Computed values

With DFT (LDA), we obtain for Rb2SnTe4Zn2 in C2/m, no. 12 a volume of 31.4 Å³ per atom.